DFT results

Formula & Space group & System & measured & Method & Remark & Result \\
\hline
4H-silicon carbide & - & $\mathrm{B_{Si}}$ defect, at the h site of Si, total magnetic moment 1 μ_B for q = 0 and 0 μ_B for q = -1 & SiC (4H, P63mc): defect level above the valence band = 650 meV (for B, acceptor, cubic site), defect level above the valence band = 0.3 eV (for B, acceptor) & DD-r2SCAN & - & acceptor level (0/-) above E$_v$ 0.52 eV; acceptor level (0/-) below E$_c$ 2.98 eV \\
isolated Ru atom on Cu(111) precovered with 1/4 monolayer of S & - & - & - & r2SCAN+rVV10 & functionals disagree on its spin; the added element's arrangement is assumed & d$_{min}$(adatom–S) at the saddle point of the lowest-energy hopping path 2.34 Å; adatom z coordinate at the saddle point of the easiest hop, with the clean surface's topmost atom at z = 0 0.34 Å; q$_{Bader}$ at the saddle point of the easiest hop 0.52 e; magnitude of the adatom's Hirshfeld spin moment at the transition state of the lowest-barrier hop 2.21 μ_B \\
platinum silicide (PtSi) & Pnma & vacancy-mediated Pt self-diffusion jump, migration path of 2.87 Å, initial-to-final site vector (-0.5, 0, 0.12) in crystal coordinates & - & r2SCAN + a wind-force scattering model & this method missed its lab check; the crystal distorts easily, so it may depend on the cell; its sign is often wrong in transition metals & K (= Z*$_w$·ρ, j ∥ jump direction, negative along the electron flow) -468 μΩ·cm \\
H-terminated Si(001)-(2×1) under −1.5% in-plane strain & - & reaction Si3H8(g) + H* → SiH3* + Si2H6(g) (exchange with a surface group; the molecule's Si atom gives one of its own H atoms to the leaving group, and takes the surface's) at a surface Si atom, surface cell area 2.29 nm² & - & transition-state theory on ωB97M-V//r2SCAN+rVV10 with a CCSD(T) cluster correction & not checked against measurements; a higher saddle may lie on the way & decadic logarithm of the rate per available site in 1/s, from the gas phase over the barrier, at 1 Torr and 400 °C -10.7; decadic logarithm of the rate per available site in 1/s, from the gas phase over the barrier, at 1 Torr and 600 °C -7.9; decadic logarithm of the rate per available site in 1/s, from the gas phase over the barrier, at 1 Torr and 800 °C -6.0; decadic logarithm of the rate per available site in 1/s, from the gas phase over the barrier, at 1 Torr and 1000 °C -4.8; log10(k/s⁻¹) from the adsorbed state at 400 °C -2.7; log10(k/s⁻¹) from the adsorbed state at 600 °C 0.9 \\
a-InZnO (In:Zn = 1:5) & - & Zn atom (bonded to 4 O; 3.91 Å from the defect) at an O vacancy holding one H (charge -1; as H on metal; the missing O was bonded to 3 In; nearest metals In at 2.1 Å, In at 2.1 Å, In at 2.3 Å, In at 3.5 Å and Zn at 3.5 Å) & - & r2SCAN meta-GGA & not checked against measurements; a learned potential made the glass; it may ionize in a larger cell; metals trap two of the electrons, and in HSE06 such forms are almost never as stable as charge +1; without the cell's charged background, about 0.2 eV higher per unit of positive charge; with the core hole its sign may differ & Zn 1s binding energy shift without final-state effects, relative to the Zn average in the defect-free film -0.34 eV; defect-induced initial-state shift in the Zn 1s binding energy of the same atom -0.03 eV \\
atomic Cl adsorbed on fluorinated α-Al2O3(1-102), with 8.2 terminal F and 8.2 bridging F per nm² & - & coverage of 0.82 nm⁻² & - & r2SCAN+rVV10 & the surface is metastable, as it has a lower form; a bond of the surface opens & total Bader charge summed over the adsorbate atoms, net of nuclear charge -0.11 e; VL shift upon adsorption -1.41 eV; adsorbate magnetic moment, Hirshfeld spin analysis, magnitude 0.74 μ_B \\
fluorinated silicate glass (SiOF) containing 7 at.% F (Si$_{36}$F$_8$O$_{68}$ cell) & - & reaction Si-F + H2 → Si-H + HF of one molecule with one Si-F bond, at one 1.58 Å bond picked as typical, with the attacked Si bonded to F at 1.58, O at 1.61, O at 1.61 and O at 1.61 Å, and the leaving F to 1 Si, before the molecule comes & - & r2SCAN+rVV10 & the glass is a bond-switching model & Bader effective charge of the Si being attacked 3.28 e; AIM charge on the departing fluorine atom -0.84 e \\
α-PbO$_2$-like TiO$_2$ with 1 Ti → Pb and 1 O vacancy per 8-formula-unit cell & - & lowest in energy of the arrangements tried, cell shape and volume relaxed, space group P1 & - & HSE06 on r2SCAN+rVV10 geometries & not checked against measurements; the α-PbO2-type cell is partly reconstructed; the α-PbO2-type cell's phonons weren't tested & calculated energy band gap 3.92 eV \\